Task: estimate the r²SCAN on r²SCAN+rVV10 geometries result for a C atom (in C6H17HfN2O; bonded to 2 H, N and C; 1.1 Å below the adsorbate-free surface's top heavy atom) of the adsorbed product of the step O-Hf(NEtMe)3* + H2O → O-Hf(NEtMe)2(OH)* + HNEtMe (earlier: Hf(NEtMe)4 binds at O-H and loses NEtMe as HNEtMe) on amorphous HfO2 with 6.7 OH per nm² (coverage 0.84 per nm²) (remark: one small patch, and a learned potential made the glass; the product may have lower forms).
Answer: initial-state Bader charge of C (no core hole) 0.40 e, Bader charge of C with the core hole (hole charge included) -0.72 e and Bader electrons gained by the adsorbate upon core-hole creation (overestimates the charge transfer) 0.14